Computed values

r²SCAN predicts that tetragonal Ca₄Mg₅Sc (P4/mmm) has a unit cell dimension a of 3.825 angstrom, a c of 20.16 angstrom, a density ρ of 1.839 g cm⁻³, an average distance from each atom to its closest neighbor of 3.349 angstrom and a minimum nearest-neighbour distance of 3.164 angstrom.
r²SCAN gives orthorhombic Fe₃Ga₂Ge₄ (Cmcm) (remark: doubtful) a density ρ of 7.787 g cm⁻³, an average distance from each atom to its closest neighbor of 2.474 angstrom, a unit cell dimension a of 3.594 angstrom, a b-axis length of 13.23 angstrom, a c of 10.72 angstrom and a mean interatomic distance between germanium and its 7 nearest neighbouring atoms of 2.552 angstrom.